First-principles data

PtPdGeSi [Pmc21], (010) surface, 6.1 Å film by r2SCAN meta-GGA → near-Fermi-level density of states (DOS, window half-width ≈ 0.2 eV) 0.393 states/eV per atom
InAlN<sub>2</sub> [#26] by DFT (PBE) → calculated minimum direct energy gap 1.245 eV; vs lab value: Al0.5In0.5N (alloy, wurtzite, P63mc): optical gap 2.56 eV (film, sputtered on sapphire, degenerate n-type 10^20-10^21 cm-3, Burstein-Moss shifted)
AgCd [#221], neutral Ag vacancy (V<sub>Ag</sub>), 32 atoms per supercell by WC → near-Fermi-level density of states (DOS, window half-width ≈ 0.4 eV) 0.290 states/eV per atom
La3Sn [Pm-3m], Cd substituting for Sn, 1 in 8 by DFT (PBE) → a 5.050 Å, avg. dopant–NN distance (12 neighbors) 3.610 Å, change in cell volume per atom 0.151 %
MgHfO<sub>3</sub> [#12] by DFT (PBE) → calculated bandgap 4.21 eV
TiNbP<sub>2</sub>(100) surface [#44], 8.3 Å slab by DFT (PBE) → E<sub>surf</sub> 2.41 J/m²
Zr3CN2 [I4/mmm] by DFT (PBE) → E<sub>f</sub> -1.52 eV atom⁻¹
GaAlN2 [P3m1], (11-20) surface, 4.7 Å film by DFT (PBEsol) → calculated bandgap 1.60 eV
ZrTiO<sub>4</sub>(100) surface [#12], 6.1 Å slab by DFT (PBEsol) → E<sub>vac</sub> − E<sub>CBM</sub> 3.98 eV
Pd<sub>4</sub>Se<sub>5</sub>S<sub>3</sub> [#146] by r2SCAN meta-GGA → cell volume per atom 19.2 A^3/atom
Li<sub>3</sub>GaAl<sub>2</sub>O<sub>6</sub> [#12], Pb replacing Al (Pb<sub>Al</sub>), 1 in every 6 substituted by DFT (PBEsol) → a 9.794 Å, unit cell dimension b 2.921 Å, c-axis lattice parameter 8.330 Å, avg. dopant–NN distance (6 neighbors) 2.237 Å, change in cell volume per atom 7.219 %
fct FePt(110) surface, 11.4 Å slab by DFT (PBE) → near-Fermi-level density of states (DOS, window half-width ≈ 0.2 eV) 0.802 states/eV per atom, largest on-site spin moment 3.120 μ_B
Sc<sub>3</sub>Ga<sub>2</sub>AlN<sub>6</sub> [#8], neutral Ga vacancy (V<sub>Ga</sub>) (site 2 of 2), 36 atoms per supercell by r2SCAN meta-GGA → average outward movement of the atoms coordinating the defect site 0.284 Å, maximum atomic displacement in the host lattice 0.335 Å
B2 AlRu(110) surface, 10.6 Å slab by DFT (PBE) → near-Fermi-level density of states (DOS, window half-width ≈ 0.2 eV) 0.966 states/eV per atom
BN(110) surface [#216], 6.4 Å slab by DFT (PBEsol) → average nearest-neighbor distance 1.506 Å, slab thickness d between the centres of the outermost atoms 5.105 Å, smallest interatomic separation 1.454 Å
CaCl2 [Fm-3m], (111) surface, 7.6 Å film by DFT (PBEsol) → E<sub>vac</sub> − E<sub>CBM</sub> 2.11 eV
Pt<sub>2</sub>Ni<sub>2</sub>SiGe<sub>3</sub> [#107] by PET-OMat-S (machine-learned potential) → Hill-averaged shear modulus G<sub>H</sub> 41.27 GPa, polycrystalline Young's modulus (Hill) 112.7 GPa, largest normal-mode wavenumber at the simulation cell's Brillouin-zone center 297.9 cm⁻¹, formation energy referenced to the P4mm phases of PtNiSi<sub>2</sub> and PtNiGe<sub>2</sub> 8.444 meV/atom
θ-TaN, neutral N self-interstitial (N<sub>i</sub>), N-rich environment, 36 atoms per supercell by DFT-LDA (remark: doubtful: it includes the strain energy of another functional's geometry) → formation enthalpy 3.03 eV
NiSi [#59], Pt replacing Ni (Pt<sub>Ni</sub>), 1 in every 16 substituted by DFT (PBE) → near-Fermi-level density of states (DOS, window half-width ≈ 0.4 eV) 0.277 states/eV per atom
SrScB4C4 [P4/m], W substituting for Sc, 1 in 4 by optB88-vdW → near-Fermi-level density of states (DOS, window half-width ≈ 0.4 eV) 0.070 states/eV per atom
HgZn<sub>2</sub>SeTe<sub>2</sub>(11-20) surface [#156], 8.6 Å slab by DFT (PBE) (remark: doubtful: it includes the strain energy of another functional's geometry) → E<sub>surf</sub> 0.16 J/m²
In<sub>2</sub>Ga<sub>2</sub>Se<sub>3</sub>Te [#156], neutral Se vacancy (V<sub>Se</sub>) (site 1 of 3), 32 atoms per supercell by r2SCAN0 → calculated maximum gap around the Fermi energy 1.401 eV, calculated gap between the highest occupied and lowest unoccupied levels 1.401 eV
Fe3Sn, (0001) film, about 8 Å thick by optB88-vdW → near-Fermi-level density of states (DOS, window half-width ≈ 0.2 eV) 0.727 states/eV per atom, spin polarization near E<sub>F</sub> -27.65 %, largest on-site spin moment 2.443 μ_B
β-Ge<sub>3</sub>N<sub>4</sub>(0001) surface, 6.2 Å slab by SevenNet-l3i5+D3(BJ) (machine-learned potential) → E<sub>surf</sub> 2.22 J/m²
Al<sub>2</sub>AsBi(11-20) surface [#156], 8.5 Å slab by DFT (PBE) (remark: doubtful: it includes the strain energy of another functional's geometry) → E<sub>surf</sub> 0.32 J/m²
ZnCdO<sub>2</sub> [#123] by r2SCAN meta-GGA → density 7.528 g/cm³, average nearest-neighbor distance 2.258 Å, mean separation ⟨d⟩ between cadmium and its 6 closest neighbors 2.262 Å, mean separation ⟨d⟩ between zinc and its 6 closest neighbors 2.262 Å
In<sub>4</sub>AlGa<sub>3</sub>S<sub>3</sub>Se<sub>5</sub> [#6] by PBE+D3(BJ) → density 4.765 g/cm³, average nearest-neighbor distance 2.475 Å, a 6.636 Å, unit cell dimension b 3.826 Å, c-axis lattice parameter 16.28 Å, angle β between the conventional lattice vectors a and c 90.22 deg
B6N3AsP2 [P31m] by DFT (PBEsol) (remark: doubtful: it includes the strain energy of another functional's geometry) → formation energy referenced to the P3m1 phases of B<sub>2</sub>NP and B<sub>2</sub>NAs -1.043 meV/atom
α-Ca(110) surface, 5.8 Å slab by WC → near-Fermi-level density of states (DOS, window half-width ≈ 0.2 eV) 1.608 states/eV per atom
NiCuAl<sub>2</sub> [#123] by DFT (PBE) → cell volume per atom 12.7 A^3/atom
MnPtAs(110) surface [#216], 6.3 Å slab by DFT (PBE) → near-Fermi-level density of states (DOS, window half-width ≈ 0.2 eV) 0.394 states/eV per atom, spin polarization near E<sub>F</sub> 42.13 %, largest on-site spin moment 3.888 μ_B
Ba2LaSbO6 [C2/m] by DFT (PBEsol) → E<sub>f</sub> -2.68 eV atom⁻¹